Computed values

crystal & space group & method & result \\
\hline
Co₃Th₃Sb₄ & I4̄3d & r²SCAN & saturation magnetization 0.16 T; degree of spin polarisation at the Fermi energy -100 % \\
Ba3BiP & P21/c & HSE06 & calculated E_gap 1.1 eV \\
Na3Fe2S4 & Pnma & r²SCAN & band gap pressure coefficient -27.5 meV/GPa; calculated band gap volume deformation potential 0.73 eV; calculated hydrostatic deformation potential of the lowest direct gap (dE/d ln V) 0.22 eV; logarithmic volume derivative of the magnetic moment 0.17; bulk modulus 26.5 GPa \\
CuCaBaSi₃ & Fmmm & r²SCAN & wavelength of the reflectance dip 610 nm; minimum reflectance of the dip 38 % \\
CdLa₂BaO₅ & I4/mcm & r2SCAN shifted to the HSE06 gap & index of refraction at 589 nm for light polarized perpendicular to the c-axis 2.10; refractive index nc at 589 nm 2.11 \\
TiNpRbO₅ & C2/c & r2SCAN+U & onset of opposite-spin states below the top of the valence band 1.17 eV; width of the fully spin-polarized energy window above the CBM 0.80 eV \\
K3SbBr6 & P21/c & HSE06 & calculated Eg (direct) 3.87 eV; calculated band gap with SOC 3.57 eV; calculated lowest direct bandgap including spin-orbit interaction 3.65 eV \\
Ti10Sn7 & P-31m & r²SCAN & net magnetic moment μ 0.0 μB/atom \\